Computed values

r²SCAN+rVV10 run on non-crystalline SiO2 with 4.1 surface OH per nm², reaction O-H* + O-Hf(MeCp)2(OMe)* → (O)2Hf(MeCp)2* + MeOH (later ligand exchange; following O-H* + Hf(MeCp)2Me(OMe) → O-Hf(MeCp)2(OMe)* + CH4; the grafted Hf is bonded to one O of the surface), 1.45 nm² surface cell (remark: one patch of a glass that a learned potential made) finished: zero-point correction to the activation barrier = -0.10 eV, zero-point correction to the reaction energy (to the separated products) = -0.06 eV
r²SCAN+rVV10 run on Si(100)(2×1)-Cl, one Cl atop each dimer atom, etch step (*Si)SiCl3 → *SiCl + SiCl2(g) (SiCl2 leaving; once the site has reacted with 2 Cl2; Ge in place of one of the site's Si neighbours), 1.18 nm² surface cell (remark: includes the strain of a crowded layer) finished: zero-point correction to the activation barrier = -0.03 eV, zero-point correction to the reaction energy (to the separated products) = -0.07 eV